{"formula": "tetragonal ordered Mg0.5Zn0.5O(100) slab", "sg": "P-4m2, #115", "case": "14.6 Å film", "xc": "r2SCAN", "electron affinity [eV]": 3.42}